Formula	Symmetry	System	Functional	Remark	Result	lab value
trigonal TaNbMo2Co8	P3m1	-	GGA-PBEsol	-	a 4.655 angstrom; c-axis length 7.610 angstrom; mass per unit volume 10.90 g/cm3; mean NN distance 2.434 angstrom; shortest Mo–X distance (X in the first shell) 2.669 angstrom; longest Mo–X distance (X = first-shell neighbor) 2.818 angstrom	-
cubic NiRuCuAl	F-43m	-	GGA-PBE	-	mass per unit volume 8.180 g/cm3; mean NN distance 2.546 angstrom; a 5.879 angstrom; mean bond length between the Ru site and its 8 nearest neighbours 2.546 angstrom	-
orthorhombic TiZr2TaSi4	Pmm2	-	LAK	-	electronic density of states near the Fermi level (within about 0.2 eV) 0.488 states/eV per atom	-
hexagonal Y2F3Cl3	P-6m2	-	r2SCAN+rVV10	-	ΔH_f -3.19 eV/atom	-
WMoN2	Pnnm	-	GGA-PBEsol	doubtful: the cells may differ in a second way, such as a distortion that only some of them made, so their differences needn't come from the stated change	electronic density of states near the Fermi level (within about 0.4 eV) 0.430 states/eV per atom	-
cubic K4SnS4	P-43m	(001) in-plane biaxial strain of +0.75%	PBE0@PBE	-	calculated VBM–CBM gap 3.52 eV	-
trigonal Ga5AlN6	P31m	(0001) in-plane biaxial strain of +4.5%	HSE06@PBE	-	calculated VBM–CBM gap 2.87 eV	-
rhombohedral Ni3AsO4F3	R3	-	PBE+U	-	calculated band gap on the k-point mesh, which may exceed the true gap (0 if below 0.1 eV) 3.25 eV	-
CdSc2S4	Ama2	-	MACE-MPA-0 (machine-learned potential)	-	Hill shear modulus 24.81 GPa; polycrystalline Young's modulus (Hill) 65.25 GPa; maximum zone-centre phonon frequency ω_max of the modelled cell 363.7 cm^-1; E − E(I-4 ordering) -38.19 meV/atom; ν_H 0.315; longitudinal wave velocity of the polycrystalline aggregate 5.189 km s⁻¹	-
SnPdTe2S2	P2/m	-	GGA-PBEsol	-	ΔH_f -0.24 eV/atom	-
Ag3CuI4	P-43m	+1.6% biaxial strain in the (110) plane	MACE-MPA-0 (machine-learned potential)	-	elastic strain energy 2.118 meV/atom; mean in-plane stress σ_∥ (positive = tensile) 0.619 GPa	-
trigonal TaPtS2Se2	P-3m1	(0001) in-plane biaxial strain of +1%	PBE+D3(BJ)	-	electronic density of states near the Fermi level (within about 0.2 eV) 0.348 states/eV per atom; elastic strain energy 2.217 meV/atom; mean in-plane stress σ_∥ (positive = tensile) 1.847 GPa	-
orthorhombic LiCuS2	Pnnm	(010) in-plane biaxial strain of -4.5%	PBEsol+D3(BJ)	-	calculated direct gap E_g,dir 0.884 eV	-
orthorhombic TiTaNbCo9	Amm2	uniaxial strain ∥ [100]: +2%	TPSS	doubtful	electronic density of states near the Fermi level (within about 0.4 eV) 0.953 states/eV per atom; spin polarization near the Fermi level -54.94 %; maximum site-projected spin moment 0.945 μ_B	-
hexagonal InPbSi	P63/mmc	under 0.5 GPa	DFT-LDA	-	average volume per atom 22.9 Å³/atom	-
MnSbS3	R-3	-2.4% biaxial strain in the (0001) plane, other dimensions held	r2SCAN+rVV10	-	magnetization M 0.00 Bohr magnetons per atom	-
tetragonal Rb2KNbO8	I-42m	-	GGA-PBEsol	doubtful	reciprocal of the direction-averaged inverse hole effective mass 3.841 m_0	-
Ti2Nb5	C2/m	+1% biaxial strain in the (001) plane	GGA-PBE	-	electronic density of states near the Fermi level (within about 0.2 eV) 1.603 states/eV per atom; elastic strain energy 2.040 meV/atom; mean in-plane stress σ_∥ (positive = tensile) 1.814 GPa	-
ZrTiH2	Pmmm	+2% biaxial strain in the (010) plane	GGA-PBE	-	longest Ti–X distance (X = first-shell neighbor) 1.913 angstrom; perpendicular strain ε_⊥ along the (010) normal -1.566 %	-
NbW2S5Se	-	two-dimensional structure, uniaxially strained by -3% along a shortest lattice vector	GGA-PBE	-	calculated VBM–CBM gap 0.00 eV	-
orthorhombic SbGaPAs	Pmm2	-	PET-OMat-S (machine-learned potential)	without LO-TO splitting	highest optical phonon frequency at Γ 290 cm^-1	-
rhombohedral Cs2MgS2O6	R-3m	-	MACE-MPA-0+D3(BJ) (machine-learned potential)	-	bulk modulus K 45 GPa	-
orthorhombic Ag5CuSn2	Pmm2	-	GGA-PBEsol	-	lowest optical phonon frequency at Γ (imaginary shown as negative) 61.20 cm^-1	-
tetragonal Ba2TaSnO6	P4/mmm	-	SevenNet-l3i5 (machine-learned potential)	-	elastic stiffness coefficient c44 69.17 GPa	-
norsethite BaMgC2O6	R-3m	(10-10) in-plane biaxial strain of +0.75%	GGA-PBE	-	ε(0) 10.5	-
cubic ZnTe	-	(110) in-plane biaxial strain of -2%	GGA-PBE	-	mass per unit volume 5.572 g/cm3; mean NN distance 2.643 angstrom; shortest Te–X distance (X in the first shell) 2.643 angstrom; longest Te–X distance (X = first-shell neighbor) 2.665 angstrom; perpendicular strain ε_⊥ along the (110) normal 1.472 %	unstrained ZnTe (sphalerite, F-43m): density 5.68 g/cm³
Al3PAs2	I-4m2	+3.6% uniaxial strain along [001], other dimensions held	GGA-PBE	without LO-TO splitting	highest optical phonon frequency at Γ 405 cm^-1	-
orthorhombic HfTi2TaO8	Imm2	fixed HfTi2VO8 cell	r2SCAN meta-GGA	-	electronic density of states near the Fermi level (within about 0.4 eV) 0.295 states/eV per atom; spin polarization near the Fermi level 74.08 %; maximum site-projected spin moment 0.453 μ_B	-
monoclinic HfTa2TiO8	Pm	under 8 GPa	DFT-LDA	-	electronic density of states near the Fermi level (within about 0.4 eV) 0.464 states/eV per atom; spin polarization near the Fermi level 15.40 %; maximum site-projected spin moment 0.262 μ_B	-
orthorhombic Sr4Ni2O7	Cmce	-	r2SCAN meta-GGA	-	calculated band gap on the k-point mesh, which may exceed the true gap (0 if below 0.1 eV) 0.68 eV	-
tetragonal Ga3SbS4	I4/mmm	(001) in-plane biaxial strain of -4.5%	r2SCAN meta-GGA	-	perpendicular strain ε_⊥ along the (001) normal 4.065 %	-
Al2PAs	R3m	-1.5% uniaxial strain along [1-100], other dimensions held	PBE+D4	-	elastic strain energy 2.282 meV/atom; σ_uniaxial (tensile > 0) -2.284 GPa	-